Simulation summary

[DFT (r2SCAN)] Cu substituting for Sc at the coincidence interface of Al3Sc(111) with Si-terminated 3C-SiC(111), one solute atom per 1.16 nm², matched at 4:13 surface cells, rotated by 13.9°, SiC strained by 4.1% and 4.1% (remark: not checked against measurements; an idealized interface, with no sites tried inside the SiC): minimum segregation energy over all sites, relative to a substitutional site in bulk Al₃Sc (negative if bound) = -1.53 eV